At the r²SCAN level, LiAcCd2O4 [Cmcm] shows a lithium electric field gradient (V_zz) of 0.03 ×10²¹ V/m², an electric field gradient asymmetry η at the lithium nucleus of 0.46, a magnitude of the Li quadrupole coupling constant of 0.029 MHz, a highest nuclear quadrupole resonance frequency of lithium of 0.015 MHz, a cadmium electric field gradient (V_zz) of -7.02 ×10²¹ V/m² and an electric field gradient asymmetry η at the cadmium nucleus of 0.44.
At the r²SCAN level, Bi5Nb2O12 [No. 12] shows a splitting between the top valence band and the next same-spin band of 1.54 eV.
At the r2SCAN+rVV10 level, CsLaTe2 [P63/mmc] shows a theoretical direct band gap with SOC of 2.13 eV.
According to r²SCAN, Na3LiCe3S8 [No. 166] has a r²SCAN energy gap without spin-orbit interaction of 0.92 eV.